the reaction SiCl3F* → SiCl3* + F* on Si-terminated ZrSi2(021) (axes c < a < b) by rev-vdW-DF2 (remark: a lower path, on which other bonds change too, may exist; DFT didn't follow the whole path) -> length of the breaking F-Si bond in the transition state 2.07 Å, abs(ν_imag) at the TS, rigid slab 111 1/cm, Bader charge on the adsorbate in the transition state (net) -0.92 e, ZPE correction to the forward barrier -0.05 eV